First-principles data

When indium molybdenum oxide (InMoO4) (space group Cmmm) is calculated with r²SCAN+U, the free energy of adsorbed OH is 0.15 eV, the overpotential of oxygen evolution is 1.56 V, the free energy of the step from OH to O is 0.60 eV and the distance from 1.6 eV of the free energy of the step from OH to O is 1.00 eV.
When nickel vanadium oxide (NiV2O6) (space group P-1) is calculated with r²SCAN+U, the free energy of adsorbed OH is 2.58 eV, the overpotential of oxygen evolution is 1.35 V and the free energy of the step from OH to O is 2.36 eV.
When KNaSmTaO5 (space group P4/nmm) is calculated with DFT-r2SCAN, the free energy of adsorbed OH is 1.10 eV, the overpotential of oxygen evolution is 1.25 V, the free energy of the step from OH to O is 2.48 eV and the distance from 1.6 eV of the free energy of the step from OH to O is 0.88 eV.
We ran r²SCAN+U on PrFeGe2O7 (space group P2_1/c) and found that its free energy of adsorbed OH is 0.87 eV, its overpotential of oxygen evolution is 1.15 V, its free energy of the step from OH to O is 2.38 eV and its distance from 1.6 eV of the free energy of the step from OH to O is 0.78 eV.
We ran DFT-r2SCAN on wolframite-type FeWO4 and found that its free energy of adsorbed OH is 0.28 eV, its overpotential of oxygen evolution is 0.57 V, its free energy of the step from OH to O is 1.80 eV and its distance from 1.6 eV of the free energy of the step from OH to O is 0.20 eV.
When YCrTeO6 (space group P-31c) is calculated with r²SCAN+U, the free energy of adsorbed OH is 0.67 eV, the overpotential of oxygen evolution is 0.75 V, the free energy of the step from OH to O is 0.90 eV and the distance from 1.6 eV of the free energy of the step from OH to O is 0.70 eV.
We ran r²SCAN+U on MnP4O11 (space group P2_1/c) and found that its free energy of adsorbed OH is 0.89 eV, its overpotential of oxygen evolution is 0.92 V, its free energy of the step from OH to O is 2.15 eV and its distance from 1.6 eV of the free energy of the step from OH to O is 0.55 eV.